Calculated properties

crystal  space group  case  theory  remark  result
Co$_{4}$NiPt  Pmn2$_{1}$  2/2 superlattice  EAM (force field)  -  VRH shear modulus G 58.71 GPa; aggregate Young's modulus Y (VRH) 159.3 GPa; frequency of the highest optical mode at Γ in the computed cell 297.3 cm^-1; polycrystalline Poisson's ratio ν (Hill average) 0.357; longitudinal sound speed in the polycrystalline material 4.732 km s⁻¹; S-wave velocity of the polycrystalline material 2.234 km s⁻¹
Zn$_{2}$Sn$_{2}$Ge$_{2}$P$_{2}$BiAs  P1  1/1 superlattice  PET-MAD-S 1.6 (machine-learned potential)  -  VRH shear modulus G 25.53 GPa; aggregate Young's modulus Y (VRH) 66.06 GPa; polycrystalline Poisson's ratio ν (Hill average) 0.294; longitudinal sound speed in the polycrystalline material 3.783 km s⁻¹; S-wave velocity of the polycrystalline material 2.044 km s⁻¹; elastic Debye temperature θ$_{D}$ 237.6 K
Hg3ZnSe2Te2  P3m1  -  WC  -  VRH shear modulus G 14.66 GPa; aggregate Young's modulus Y (VRH) 39.91 GPa; elastic stiffness constant C$_{11}$ 66.72 GPa; elastic stiffness constant C$_{12}$ 39.74 GPa; elastic stiffness constant C$_{13}$ 33.38 GPa; elastic stiffness constant C$_{33}$ 86.20 GPa
LaDyCo$_{4}$B$_{2}$C$_{2}$  Amm2  1/1 superlattice  SevenNet-l3i5 (machine-learned potential)  not the ground state  VRH shear modulus G 56.69 GPa; aggregate Young's modulus Y (VRH) 151.9 GPa; polycrystalline Poisson's ratio ν (Hill average) 0.340; longitudinal sound speed in the polycrystalline material 5.447 km s⁻¹; S-wave velocity of the polycrystalline material 2.682 km s⁻¹; elastic Debye temperature θ$_{D}$ 388.6 K
ordered NbCo$_{2}$Al$_{0.5}$Ga$_{0.5}$  P4/mmm  1/1 superlattice  MACE-MPA-0 (machine-learned potential)  -  VRH shear modulus G 62.36 GPa; aggregate Young's modulus Y (VRH) 170.3 GPa; polycrystalline Poisson's ratio ν (Hill average) 0.365; longitudinal sound speed in the polycrystalline material 5.969 km s⁻¹; S-wave velocity of the polycrystalline material 2.749 km s⁻¹; elastic Debye temperature θ$_{D}$ 391.8 K
ordered AgInSe$_{0.5}$S$_{0.5}$Te  R3m  1/1 superlattice  MACE-MPA-0 (machine-learned potential)  -  VRH shear modulus G 8.40 GPa; aggregate Young's modulus Y (VRH) 23.60 GPa; elastic stiffness constant C$_{11}$ 56.71 GPa; elastic stiffness constant C$_{12}$ 40.36 GPa; elastic stiffness constant C$_{13}$ 31.10 GPa; elastic stiffness constant C$_{33}$ 55.18 GPa
VPdIr$_{2}$Pt$_{2}$  Cm  2/2 superlattice  MACE-MPA-0 (machine-learned potential)  -  VRH shear modulus G 111.2 GPa; aggregate Young's modulus Y (VRH) 292.4 GPa; polycrystalline Poisson's ratio ν (Hill average) 0.315; longitudinal sound speed in the polycrystalline material 4.843 km s⁻¹; S-wave velocity of the polycrystalline material 2.517 km s⁻¹; elastic Debye temperature θ$_{D}$ 342.4 K
LaCoGeP  P4/nmm  -  PET-OMat-S (machine-learned potential)  -  VRH shear modulus G 50.22 GPa; aggregate Young's modulus Y (VRH) 125.7 GPa; elastic stiffness constant C$_{11}$ 164.3 GPa; elastic stiffness constant C$_{12}$ 57.70 GPa; elastic stiffness constant C$_{13}$ 42.38 GPa; elastic stiffness constant C$_{33}$ 147.6 GPa
La$_{2}$CoPdGe$_{4}$Si$_{2}$  P4mm  1/1 superlattice  PET-OMat-S (machine-learned potential)  -  VRH shear modulus G 46.38 GPa; aggregate Young's modulus Y (VRH) 119.6 GPa; polycrystalline Poisson's ratio ν (Hill average) 0.290; longitudinal sound speed in the polycrystalline material 4.769 km s⁻¹; S-wave velocity of the polycrystalline material 2.594 km s⁻¹; elastic Debye temperature θ$_{D}$ 322.7 K
ordered PdIn$_{1.5}$Ga$_{0.5}$  Pn$\bar{3}$m  -  PET-MAD-S 1.6 (machine-learned potential)  -  VRH shear modulus G 16.94 GPa; aggregate Young's modulus Y (VRH) 47.80 GPa; elastic stiffness constant C$_{11}$ 113.3 GPa; elastic stiffness constant C$_{12}$ 77.02 GPa; elastic stiffness constant C$_{44}$ 16.20 GPa; frequency of the highest optical mode at Γ in the computed cell 190.6 cm^-1
ordered Rb$_{0.5}$K$_{0.5}$CuC$_{2}$  P$\bar{4}$m2  1/1 superlattice  PBEsol  doubtful: it relaxed to a cell whose proportions differ from the given one's by over 8%  VRH shear modulus G 15.54 GPa; aggregate Young's modulus Y (VRH) 40.86 GPa; frequency of the highest optical mode at Γ in the computed cell 1966 cm^-1; polycrystalline Poisson's ratio ν (Hill average) 0.315
NaLiPbGeBr$_{6}$  R3  -  PET-OMat-S (machine-learned potential)  -  VRH shear modulus G 4.22 GPa; aggregate Young's modulus Y (VRH) 10.31 GPa; elastic stiffness constant C$_{11}$ 15.06 GPa; elastic stiffness constant C$_{12}$ 6.58 GPa; elastic stiffness constant C$_{13}$ 2.72 GPa; elastic stiffness constant C$_{33}$ 6.96 GPa
MnFeCoGa  Pmm2  2/2 superlattice  PET-OMat-S (machine-learned potential)  -  VRH shear modulus G 70.14 GPa; aggregate Young's modulus Y (VRH) 181.2 GPa; polycrystalline Poisson's ratio ν (Hill average) 0.292; longitudinal sound speed in the polycrystalline material 5.344 km s⁻¹; S-wave velocity of the polycrystalline material 2.897 km s⁻¹; elastic Debye temperature θ$_{D}$ 421.6 K